DFT results

With HSE06 on r²SCAN geometries, we obtain for a Zn atom (bonded to 4 O; 3.06 Å from the defect) at an O vacancy holding one H (charge -1; as H on metal; the missing O was bonded to 2 Ga and 1 Zn; nearest metals Ga at 1.8 Å, Ga at 1.9 Å, Zn at 2.4 Å, Zn at 3.1 Å and Zn at 3.3 Å) in amorphous InGaZnO4 with a low mass density of 5.24 g cm⁻³ (remark: such values missed their lab check; a learned potential made the glass; metals trap two of the electrons, and in HSE06 such forms are almost never as stable as charge +1) a quadrupole coupling C_Q of ⁶⁷Zn of 15.2 MHz.